DFT results

crystal  symmetry  method  crystal density [g/cm³]  E_hull (compound itself excluded from the hull) [meV per atom]  E_coh per atom [eV per atom]
lead titanium oxide (Pb3TiO5)  P21  r2SCAN+rVV10  8.01  46  5.10
Hf3SiO8  I-42m  r2SCAN+rVV10  9.13  49  7.61